## bare W(110) slab, MoCl5 adsorbed on a full inhibitor layer of imidazole (bound by imidazole → C3H3N2* + ½ H2; 6.1 per nm²), A = 1.48 nm² per cell
transition-state theory on optB88-vdW//r2SCAN+rVV10 results
remark: not checked against measurements; each molecule is taken to wait as the bound ion; the adsorbed precursor is ionized, so this holds only at about one per cell; with estimated vibrations
Arrhenius desorption activation energy of the intact molecule at 400 °C: 2.98 eV
log10(k_des/s⁻¹) for molecular desorption at 250 °C: -11.9
log10(k_des/s⁻¹) for molecular desorption at 400 °C: -5.5
log10(k_des/s⁻¹) for molecular desorption at 550 °C: -1.4